Calculated properties

Crystal	Symmetry	System	Theory	Remark	Result
ZrN (zirconium nitride)	Fm-3m, #225	in tension along [111], other stresses relaxed	r2SCAN meta-GGA	past the first instability in r2SCAN	lowest phonon frequency (over a small supercell's wavevectors without the translations, negative if imaginary, at 20% tensile strain) -2.28 THz; lowest phonon frequency (over a small supercell's wavevectors without the translations, negative if imaginary, at 22.5% tensile strain) -4.89 THz; lowest phonon frequency (over a small supercell's wavevectors without the translations, negative if imaginary, at 25% tensile strain) -6.64 THz; lowest phonon frequency (over a small supercell's wavevectors without the translations, negative if imaginary, at 37.5% tensile strain) -11.79 THz
4H-silicon carbide	-	silicon-site magnesium next to a carbon-on-silicon antisite (MgSi–CSi), 4H polytype, charge 0, spin 1, on the hexagonal site of Si and the quasi-cubic site of Si, about C1 symmetry	r2SCAN on HSE06 geometries	such values missed their lab check; the ground state is unsure; not corrected for spin contamination	zero-field splitting D (spin-spin part only) 1418 MHz; size of the zero-field splitting E (spin-spin part only) 371 MHz
bare w-ZnO(10-10)	-	ordered monolayer of the alcohol C4H10O (R-OH → RO* + H*, R = butyl, H* on a surface anion), 4.47 molecules per nm², 3 per cell	BEEF-vdW on rev-vdW-DF2 geometries	not checked against measurements; protons moved, so the layer isn't quite the equation's product	reaction energy per molecule (from the uncoated surface and the gas, negative if favourable) -1.29 eV
reaction Ru(acac)2(CO)2* → Ru(CH3C(O)CHC(CH2)O)(acac)(CO)2* + H* on Ru(10-15) precovered with 1.2 acac per nm²	-	1.69 nm² cell, acac: acetylacetonate	harmonic transition-state theory on rev-vdW-DF2	this method missed its lab check on clean surfaces' barriers; may be too fast, as any rise to the separated fragments isn't counted	log10 of the forward rate constant in s⁻¹ (200 °C) 11.6; log10 of the forward rate constant in s⁻¹ (300 °C) 11.8; log10 of the forward rate constant in s⁻¹ (400 °C) 11.9
polar orthorhombic (Pca21) HfO2 with Y on 3.12% of the cation sites and H on 1.56% of the anion sites	-	stress-free, one quasi-random Hf31YO63H cell, single domain, axis 1 the long one and 3 along the polarization as counted from fluorite	DFT-LDA	not checked against measurements	piezoelectric constant e33 -1.44 C/m²; piezoelectric constant e31 -1.20 C/m²; piezoelectric constant e32 -1.34 C/m²; piezoelectric constant e15 -0.14 C/m²; piezoelectric constant e24 0.69 C/m²
Al	Fm-3m	H-N pair (interstitial H and interstitial N), 108-site supercell	RPBE on rescaled r2SCAN geometries	not checked against measurements	binding energy (of the most stable configuration found, positive if they attract) 0.138 eV
F-terminated amorphous HfO2 (6.7 F nm⁻²)	-	surface Hf atom (bonded to 3 O and 3 F, and to N of the adsorbate; 2.7 Å below the adsorbate-free surface's top heavy atom) beside intact adsorbed HNMe2, coverage 0.84 per nm²	PBEsol ΔSCF on r2SCAN+rVV10 geometries	its lab check passed, but had no case like this; one small patch, and a learned potential made the glass; the surface is metastable, as it has a lower form; its calibration, in a metal, may not carry over; a bond of the surface opens; less sure for a transition metal in a compound	core-level Hf 4f7/2 binding energy (from the vacuum level of the adsorbate-free surface, calibrated to one measured line) 22.08 eV
amorphous In2O3 (a-In2O3)	-	In atom (neighbours O at 2.08, 2.11, 2.14 and 2.33 Å; H at 1.81 Å; nearest metal In at 3.28 Å; 1.81 Å from the defect) at an O vacancy holding two H (charge 0; as two H on metals; the missing O was bonded to 4 In; nearest metals In at 2.0 Å, In at 2.2 Å, In at 2.3 Å, In at 2.4 Å and In at 3.3 Å)	LAK on r2SCAN geometries	such values missed their lab check, which had only other elements; a learned potential made the glass	quadrupole coupling C_Q of ¹¹⁵In -268 MHz; field-gradient asymmetry η 0.23
gallium zinc oxide (amorphous, 5 Ga per 1 Zn)	-	O atom (neighbours Ga at 1.81 Å (which has 4 O), Ga at 1.93 Å (5 O), Zn at 1.97 Å (4 O); 2.85 Å from the defect) at an O vacancy (charge +2; the missing O was bonded to 2 Ga and 1 Zn; nearest metals Ga at 1.6 Å, Ga at 2.4 Å, Zn at 2.8 Å, Ga at 3.4 Å and Ga at 3.6 Å)	LAK ΔSCF on r2SCAN geometries	not checked against measurements; a learned potential made the glass; without the cell's charged background, about 0.2 eV higher per unit of positive charge	core-level O 1s binding-energy shift (relative to its element's mean in the defect-free film) -0.05 eV
Hf segregant at the Ti-terminated Cu(111)/TiN(111) coincidence interface	-	one solute atom per 0.66 nm², matched at 4:3 surface cells, rotated by 30°, TiN strained by -2.4% and -2.4%	r2SCAN meta-GGA	not checked against measurements; an idealized interface, with no sites tried inside the TiN; the conductor would break within itself first	free-surface segregation energy from a substitutional site in bulk Cu (negative if bound) (solute on the Cu fracture surface) -0.10 eV
In(OH)F(H2O)–OIn(OH)2(H2O) + H3O⁺(aq) (In–O acid hydrolysis, In2O3 cluster model)	-	3 further explicit waters, etchant at 1 mol/L, hydrolysis	r2SCAN-D4/SMD//B3LYP-D4	this method missed its lab check; the change with temperature is unreliable; the metal has fewer neighbors than in many solids, so may react far more easily than its film; the metal may hold too few waters; ωB97M-V's barriers on metals are below measured ones; forms with a further bridge, which can be much lower, were left out	log10 of the Eyring rate per bond in s⁻¹ (80 °C, 1 mol/L of etchant) 6.9; log10 of the Eyring rate per bond in s⁻¹ (160 °C, 1 mol/L of etchant) 7.9
wurtzite AlN	P63mc	Hf on Al's site next to Zn on Al's site, charge +1, spin 1/2, about Cs symmetry	HSE06 hybrid DFT	-	net spin on all the Al atoms 0.00 electrons; net spin on all the Hf atoms 0.00 electrons; net spin on all the N atoms 0.95 electrons; net spin on all the Zn atoms 0.05 electrons
F on O's site in amorphous In-Ga-Zn oxide (In:Ga:Zn = 2:2:1)	-	at an O site originally bonded to Zn at 1.98 Å, Zn at 1.99 Å, In at 2.13 Å, In at 2.33 Å	HSE06 (relaxed in HSE06)	a learned potential made the glass; not checked against measurements; one site in one model; includes a lasting rearrangement of the glass	transition level below conduction band (+1/-1) -0.20 eV
a 5-atom Zn cluster on α-cristobalite SiO2(101) with 4.9 single silanols per nm²	-	lowest form found, unreacted with the surface	rev-vdW-DF2	the same calculation in r2SCAN+rVV10 missed its lab check; a larger cell may hold a lower, longer shape	binding energy per atom against isolated adatoms (positive if bound) 0.12 eV; energy to detach one atom as an isolated adatom 0.09 eV; energy per atom relative to the bulk metal 0.86 eV; binding energy per atom against free atoms (positive if bound) 0.24 eV; energy to split into adsorbed clusters of 3 and 2 atoms 0.41 eV
Co (cobalt)	P63/mmc, #194	in biaxial tension in (0001), equal strains in the plane, free along its normal	DFT (PBEsol)	-	in-plane normal stress (along [2-1-10], at the highest stress, positive in tension) 28.1 GPa; in-plane normal stress (perpendicular to [2-1-10] in the plane, at the highest stress, positive in tension) 28.1 GPa; shortest Co-Co distance (among the unstrained crystal's neighbours, at the highest stress) 2.43 Å; longest Co-Co distance (among the unstrained crystal's neighbours, at the highest stress) 2.75 Å
SiCl2OH* → SiCl2* + OH* on Si-terminated Mo5Si3(110)	-	-	r2SCAN+rVV10//rev-vdW-DF2	not checked against measurements	reaction energy (each species adsorbed separately) 0.08 eV
the aqueous cleavage of the Si-F bond of Si(SiH3)3-F (a cluster model of silicon after a halogen's etch) by water	-	2 further explicit waters, in pure water, associative path	r2SCAN-D4/SMD//B3LYP-D4	this method missed its lab check	Gibbs energy barrier at 25 °C (largest rise from the reactants or any minimum reached first) 66.9 kJ/mol; log10 of the Eyring rate per bond in s⁻¹ (25 °C, in pure water) 1.1
indium gallium oxide (amorphous, 2 In per 1 Ga)	-	O atom (bonded to 3 In and 1 Ga; 3.02 Å from the defect) at interstitial H (charge -1; as a hydroxyl; nearest metals Ga at 2.4 Å, In at 2.5 Å, In at 2.7 Å, In at 2.9 Å and In at 3.0 Å)	HSE06 on r2SCAN geometries	such values missed their lab check; a learned potential made the glass; the structure isn't a minimum in HSE06; it may ionize in a larger cell; metals trap two of the electrons, and in HSE06 such forms are almost never as stable as charge +1	quadrupole coupling C_Q of ¹⁷O 3.20 MHz
indium zinc oxide (amorphous, 1 In per 2 Zn)	-	In atom (bonded to 6 O; 2.71 Å from the defect) at interstitial H (charge +1; as a hydroxyl; nearest metals In at 2.5 Å, In at 2.5 Å, In at 2.6 Å, In at 2.7 Å and In at 3.5 Å)	LAK on r2SCAN geometries	such values missed their lab check, which had only other elements; a learned potential made the glass; includes a lasting rearrangement of the glass; the sign means little, as η is near 1	quadrupole coupling C_Q of ¹¹⁵In 148 MHz
gas-phase abstraction Pt(CH3)3Cp + Cl → Pt(CH2)(CH3)2Cp + HCl	-	-	ωB97X-D3(BJ)	-	reaction entropy at 298 K and 1 bar 28.9 J/(mol K); zero-point contribution to the reaction enthalpy -19.0 kJ/mol
the gas-phase ligand exchange WH3(O)Cl + AlH3 → WH4(O) + AlH2Cl	-	-	CCSD(T)//ωB97X-D3(BJ)	not checked against measurements	reaction enthalpy at 298 K 34.1 kJ/mol
gaseous phenol	-	-	binary-encounter-Bethe (BEB) theory on G0W0 levels//ωB97X-D3(BJ)	this method missed its lab check	peak total electron-impact ionization cross section 15.7 Å²
non-crystalline Hf2Si2O5N2	-	reaction Si-O + H2 → Si-H + H-O of one molecule with one Si-O bond, at one 1.66 Å bond picked as typical, with the attacked Si bonded to 2 O and 2 N, and the leaving O to 1 Si and 2 Hf at angles of 92° and 97° to the bond, in the product	r2SCAN+rVV10	a learned potential made the glass; other bonds change too	distance from the attacked Si to the leaving O 3.86 Å; distance from the attacked Si to the molecule's attacking H 1.54 Å; distance from the molecule's attacking H to the transferred H 2.11 Å; distance from the leaving O to the transferred H 0.98 Å
vapor-phase protolysis Si(CH3)3(N(CH3)2) + PH3 -> CH3Si(CH3)2PH2 + HN(CH3)2	-	-	PW6B95-D3(BJ)//ωB97X-D3(BJ)	the same calculation in ωB97M-V missed its lab check on activation energies	activation enthalpy at 298 K (from separated reactants, singlet path) 140.2 kJ/mol
Cl diffusion along the Σ13 (320)[001] symmetric tilt grain boundary in fcc Cu	-	-	DFT (PBEsol)	the same calculation in r2SCAN missed its lab check	segregation energy from its most stable site in bulk Cu (negative if bound) -1.11 eV
W2C	P-31m	Re on W's site, rich limits set by the pure elements or spontaneous vacancies, ignoring other compounds	PBEsol on r2SCAN geometries	not checked against measurements	solution energy (W-rich, Re from bulk Re) 0.51 eV; solution energy (C-rich, Re from bulk Re) 0.41 eV
gaseous CuFCl	-	name: chlorofluorocopper	binary-encounter-Bethe (BEB) theory on G0W0 levels//ωB97X-D3(BJ)	not checked against measurements	total electron-impact ionization cross section at 100 eV 7.40 Å²; total electron-impact ionization cross section at 200 eV 6.57 Å²; total electron-impact ionization cross section at 500 eV 4.37 Å²; total electron-impact ionization cross section at 1000 eV 2.83 Å²
W (tungsten)	Im-3m, #229	S on an interstitial site at the 90° (edge) 1/2⟨111⟩ dislocation, Burgers vector 1/2⟨111⟩, line along ⟨112⟩, glide plane (110), one defect per 7.7 Å of line	DFT (PBEsol)	-	distance of its best site from the core's centre 1.5 Å
Rh (rhodium)	Fm-3m, #225	cleavage fracture on a (111) plane decorated with Ta_Rh substitutional defects, 4.0 Ta per nm² or 1 per 4 primitive cells of the plane, neutral cell, cut between atomic planes 2.19 Å apart	r2SCAN meta-GGA	r2SCAN probably overstates the clean faces' magnetism	rigid separation energy (at a rigid opening of 0.25 Å) 0.454 J/m²; rigid separation energy (at a rigid opening of 0.45 Å) 1.135 J/m²; rigid separation energy (at a rigid opening of 0.49 Å) 1.279 J/m²; rigid separation energy (at a rigid opening of 0.65 Å) 1.849 J/m²; rigid separation energy (at a rigid opening of 0.9 Å) 2.647 J/m²; rigid separation energy (at a rigid opening of 1.4 Å) 3.778 J/m²
bare Si(001)-2×1	-	band of the antisymmetric C-H stretch of CH3 bonded to Si (2 modes per cell) at the reacting site after the step SiH3CH3(g) → SiH2CH3* + H* (at neighbouring atoms of two dimers in one row (bare Ge and bare Ge)), 2.4 nm² cell	r2SCAN+rVV10	not checked against measurements; the product may have lower forms	infrared intensity (per cell, field normal to the surface) 1.0 km/mol
ordered Ga0.125Al0.875N	Cm, #8	gallium-site cerium (CeGa), an ordered alloy, with the pure elements as reservoirs	rev-vdW-DF2 with HSE06 band edges	not checked against measurements	formation energy with Fermi level in mid gap 1.18 eV; most stable charge with Fermi level in mid gap 1 e
SiGe:Be (F-43m, N_Be = 3.7×10²⁰ cm⁻³, 1.56% of Si sites)	-	ordered alloy, periodic array of neutral dopants, at the undoped r2SCAN lattice, no spin-orbit coupling	LAK on r2SCAN geometries	not checked against measurements	Fermi level below the valence band edge (undoped host with as many holes in rigid bands) 0.289 eV; density of states at the Fermi level (undoped host with as many holes in rigid bands) 4.1e+21 per eV per cm³